Simulation summary

Task: estimate the Boltzmann equation in the hybrid HSE06 result for calcite-type BInO3 (temperature: 300).
Answer: average κL at 300 K (HSE06, BTE) 15.99 W m-1 K-1, lowest principal lattice thermal conductivity (LTC) at 300 K from an HSE06 phonon BTE calculation 15.95 W m-1 K-1, ratio of largest to smallest principal lattice thermal conductivity at 300 K from the phonon Boltzmann equation at the HSE06 level 1.01, avg. phonon linewidth/frequency (300 K, BTE, HSE06) 1.11 % and coherence fraction κC/κL at 300 K (HSE06, BTE) 1.75 %